Simulation summary

Compound; Symmetry; lab value; Functional; Result
Y3H4Cl2; P-3m1; -; r2SCAN+rVV10; "density 3.91 g/cm³; energy above competing phases -2 meV/atom; cohesive energy 4.19 eV/atom; states at Fermi level 0.15 per eV per atom"
chalcopyrite AlCuTe2; -; density = 5.47 g/cm³ (chalcopyrite, 298 K); r2SCAN; "density 5.24 g/cm³; energy above competing phases -35 meV/atom; cohesive energy 3.43 eV/atom"
Pd5Mg3Li5Ge5; R3m; -; PBEsol; "density 6.03 g/cm³; states at Fermi level 0.34 per eV per atom"
AcLiSb2Te; P4/nmm; -; r2SCAN+rVV10; "density 6.96 g/cm³; energy above competing phases 50 meV/atom; cohesive energy 3.78 eV/atom; states at Fermi level 0.34 per eV per atom"
LaScF6; R-3m; -; r2SCAN; "density 4.77 g/cm³; cohesive energy 5.91 eV/atom"
CeLiB; P-62m; -; r2SCAN; "density 5.41 g/cm³; energy above competing phases 361 meV/atom; cohesive energy 3.83 eV/atom; states at Fermi level 0.60 per eV per atom"
AlY2Si2; Immm; -; r2SCAN; "density 4.26 g/cm³; cohesive energy 5.01 eV/atom; states at Fermi level 0.465 per eV per atom"
Cs2O2; Immm; density = 4.74 g/cm³ (powder, X-ray density); r2SCAN+rVV10; "density 4.86 g/cm³; energy above competing phases -88 meV/atom; cohesive energy 3.04 eV/atom"
PdAs; Fm-3m; -; PBEsol; "density 8.82 g/cm³; states at Fermi level 0.52 per eV per atom"
ordered Hf1.5Ti0.5NCl2; Pm; -; r2SCAN+rVV10; "density 7.44 g/cm³; energy above competing phases 49 meV/atom; cohesive energy 5.89 eV/atom; states at Fermi level 0.25 per eV per atom"
AgPd3Sr2; P63/mmc; -; r2SCAN; "density 7.91 g/cm³; energy above competing phases 20 meV/atom; cohesive energy 3.67 eV/atom; states at Fermi level 0.36 per eV per atom"
ReTa4C5; R3m; -; r2SCAN; "density 14.72 g/cm³; energy above competing phases 142 meV/atom; cohesive energy 8.17 eV/atom; states at Fermi level 0.22 per eV per atom"